Computed values

trigonal Bi2Hf3P2Ti(11-20) slab (P3m1), t_film = 3.8 Å by HSE06 → work function 4.40 eV
Ca2Cu2Ga, (100) film, about 8 Å thick, with Cd for the outermost Ca by GAM → work function 4.22 eV
tetragonal AlCo4Ti5(101) slab (P4/mmm), t_film = 8.5 Å by PBEsol → work function 4.15 eV
hexagonal GaMg4Pt2Si(11-20) slab (P-6m2), t_film = 10.8 Å by v2-sregTM → work function 4.28 eV
Ca4Mg (P-421c), (001) surface, 15.4 Å film by PBEsol → work function 2.82 eV
hexagonal Cu3Ge2Sc3Si(10-10) slab (P-62m), t_film = 16.7 Å by LDA → work function 3.30 eV
trigonal AuCuSn2(10-10) slab (P-3m1), t_film = 3.7 Å by r2SCAN → work function 4.47 eV
hexagonal CrPt3(0001) slab (P63/mmc), t_film = 4.5 Å by PBEsol → work function 5.44 eV